| Crystal | Symmetry | Case | Theory | Remark | Result | experimental value |
|---|---|---|---|---|---|---|
| Rb4Sc15S21 | Cm | - | r2SCAN+rVV10 | - | heat of formation -2.11 eV atom⁻¹ | - |
| Sr2HgGe3(PO4)6 | C2/m | - | r2SCANh | - | volume 12.0 Å^3/atom | - |
| Sc5Zr2Ta3Os10(110) slab | C2/m | - | DFT (r2SCAN) | - | surface energy σ 2.94 J/m2 | - |
| HgMnTeO6 | P312 | - | r2SCAN+U | - | highest magnetic moment on any atom 2.63 μB; saturation magnetic polarisation J_s 0.32 T; energy change from FM to the most stable non-FM ordering 1 meV per magnetic atom | - |
| CsGaTe2 | I4/mcm | - | DFT (r2SCAN) | - | mass per unit volume 5.01 g/cm3; E_hull (compound itself excluded from the hull) 45 meV/atom; cohesive energy E_c 2.88 eV atom⁻¹ | - |
| MgMnO4 | P-1 | - | DFT (r2SCAN) | - | heat of formation -1.89 eV atom⁻¹ | - |
| ZnAl31As31Po | R3m | - | r2SCANh | - | E_hull (compound itself excluded from the hull) 13 meV/atom | - |
| Ag2Te2O7(010) slab | Imma | - | DFT (r2SCAN) | - | surface energy σ 0.84 J/m2 | - |
| MnCo3Si4 | R3 | - | DFT (r2SCAN) | - | highest magnetic moment on any atom 0.60 μB; saturation magnetic polarisation J_s 0.27 T; absolute spin polarisation at the Fermi level 40 %; energy change from FM to the most stable non-FM ordering 27 meV per magnetic atom | - |
| Ni5Zn3GaAs | R3m | - | hybrid DFT (HSE06) | - | theoretical E_g 0.00 eV | - |
| Y2CdF8 | P21/c | - | DFT (r2SCAN) | - | volume 13.2 Å^3/atom | - |
| Ba4Ga2O7 | P21/c | Cu interstitial | r2SCAN, against HSE06's band edges | - | donor level below the CBM 1.13 eV; deepest defect energy level (above the VBM or below the CBM, whichever is closer) 1.22 eV; acceptor transition level relative to the valence band maximum 3.91 eV | - |
| germanium diselenide | Fdd2 | - | r2SCAN+rVV10 | - | heat of formation -0.29 eV atom⁻¹ | GeSe2 (phase not stated): formation enthalpy = -93.2 kJ/mol (single crystal, 298.15 K, mean of two discrepant calorimetric methods, uncertainty 12 kJ/mol, fluorine combustion) |
| PtTcP8F24(310) slab | P-43m | - | r2SCAN+rVV10 | perhaps lowered by a distortion | surface energy σ 0.08 J/m2 | - |
| yttrium metaborate | C2/c | - | r2SCAN+rVV10 | - | heat of formation -2.93 eV atom⁻¹ | - |
| InTaO3(001) slab | C2/m | - | DFT (r2SCAN) | - | E_vac − E_VBM 5.22 eV | - |
| BiGaO3 | Pcca | - | hybrid DFT (HSE06) | - | theoretical E_g 3.11 eV | - |
| Rb2MgZn2Si2H12 | R-3m | - | DFT (r2SCAN) | - | G 6 GPa; Young's modulus E 15 GPa | - |
| Ta4Mo3Te14(0001) slab | P-62c | - | r2SCAN+rVV10 | - | surface energy σ 0.16 J/m2 | - |
| Ag32AsO16N15S8 | P1 | - | r2SCANh | - | theoretical E_g 1.75 eV | - |
| AgI | F-43m | - | r2SCAN+rVV10 | - | G 4 GPa; Young's modulus E 12 GPa | AgI (wurtzite, P63mc): shear modulus = 4.39 GPa (298 K, Hill average of measured single-crystal constants, ultrasonic pulse); AgI (β, P63mc): Young's modulus = 12 GPa |
| Mg2HfSn2Se8 | C2/m | - | r2SCAN+rVV10 | - | mass per unit volume 5.64 g/cm3; E_hull (compound itself excluded from the hull) 37 meV/atom; cohesive energy E_c 3.97 eV atom⁻¹ | - |
| Ca2Pd9Hg | P4/mmm | - | DFT (r2SCAN) | - | mass per unit volume 10.23 g/cm3; E_hull (compound itself excluded from the hull) 51 meV/atom; cohesive energy E_c 3.85 eV atom⁻¹; D(E_F) 0.87 per eV per atom | - |
| K9HC13O(OH)8 | P-1 | (100) surface | r2SCAN+rVV10 | - | adsorption energy of H2O calculated with this run's functional -1.14 eV | - |